Simulation summary

According to PET-OMat-S (machine-learned potential), Hf2ZrV [#44] has a mean atomic volume of 20.6 Å³/atom.

At the DFT (r2SCAN) level, SrHCl [#194] shows a lowest optical phonon frequency at Γ (imaginary shown as negative) of 83.87 cm^-1.

At the DFT (r2SCAN) level, Pb2ZrTiO6 [#123] shows a lowest optical phonon frequency at Γ (imaginary shown as negative) of -225.2 cm^-1.

According to DFT-PBE, Rb2LiRhBr6 [#164] (remark: doubtful) has a reciprocal of the direction-averaged inverse hole effective mass of 2.450 mₑ.